First-principles data

Calculations on cesium rubidium phosphide (CsRb2P) (P6_3/mmc) with r2SCAN+rVV10 yield a theoretical band gap of 0.08 eV.